Calculated properties

Task: estimate the AM05 result for As₂CuNiSr (#119).
Answer: electronic density of states near the Fermi level (within about 0.2 eV) 0.380 states/eV per atom

Q: What does GGA-PBE give for HfSi₄Ti (#22)?
A: The electronic density of states near the Fermi level (within about 0.2 eV) is 0.342 states/eV per atom.

Q: What does GGA-PBEsol give for a (11-20)-oriented film of bismuth (Bi) (about 9 Å thick) (remark: doubtful)?
A: The electronic density of states near the Fermi level (within about 0.2 eV) is 0.283 states/eV per atom.

Q: What does GGA-PBE give for L12 LaPd₃ (remark: doubtful)?
A: The electronic density of states near the Fermi level (within about 0.2 eV) is 0.242 states/eV per atom.

Q: What does GGA-PBEsol give for AgAlCu (#156)?
A: The electronic density of states near the Fermi level (within about 0.2 eV) is 0.304 states/eV per atom, the average electron speed at the Fermi level is 9.261 10⁵ m/s, the Hill shear modulus is 39.27 GPa, the Young's modulus (Voigt–Reuss–Hill average) is 106.2 GPa, the C11 is 176.0 GPa and the C12 is 98.85 GPa.

Task: estimate the DFT-LDA result for a (111)-oriented film of gold (Au) (about 13 Å thick, with W for the outermost Au) (remark: doubtful).
Answer: electronic density of states near the Fermi level (within about 0.2 eV) 0.611 states/eV per atom

Task: estimate the GGA-PBEsol result for the CSi₃(11-20) surface (#156) (10.1 Å film).
Answer: electronic density of states near the Fermi level (within about 0.2 eV) 0.179 states/eV per atom

Q: What does r²SCAN give for the marcasite iron ditelluride(010) surface (12.5 Å film) (remark: doubtful)?
A: The electronic density of states near the Fermi level (within about 0.2 eV) is 0.411 states/eV per atom.

Task: estimate the optB88-vdW result for rock-salt TaC (Fm-3m).
Answer: electronic density of states near the Fermi level (within about 0.2 eV) 0.321 states/eV per atom and average electron speed at the Fermi level 9.441 10⁵ m/s

Task: estimate the GGA-PBE result for the CHfNTi(11-20) surface (#160) (9.5 Å film).
Answer: electronic density of states near the Fermi level (within about 0.2 eV) 0.410 states/eV per atom

Task: estimate the GGA-PBE result for the (101) surface of tetragonal WSi2 (I4/mmm) (14.8 Å film).
Answer: electronic density of states near the Fermi level (within about 0.2 eV) 0.362 states/eV per atom

Q: What does WC give for a (001)-oriented film of aluminum (Al) (about 10 Å thick, with In for the outermost Al)?
A: The electronic density of states near the Fermi level (within about 0.2 eV) is 0.426 states/eV per atom.

Task: estimate the GGA-PBEsol result for the HfN₂Ti(100) surface (#129) (7.8 Å film).
Answer: electronic density of states near the Fermi level (within about 0.2 eV) 0.533 states/eV per atom

Q: What does DFT-LDA give for a sheet of TaMoSe4 (C2/m) (2 layers)?
A: The electronic density of states near the Fermi level (within about 0.2 eV) is 0.595 states/eV per atom.

Q: What does r²SCAN+rVV10 give for the hcp nickel(10-10) surface (#194) (10.6 Å film)?
A: The electronic density of states near the Fermi level (within about 0.2 eV) is 1.482 states/eV per atom, the spin polarization P close to the Fermi level is -82.50 % and the maximum atom-resolved spin moment is 0.858 μ_B.

Task: estimate the DFT-LDA result for the AgAuSn₂(10-10) surface (#164) (11.2 Å film).
Answer: electronic density of states near the Fermi level (within about 0.2 eV) 0.495 states/eV per atom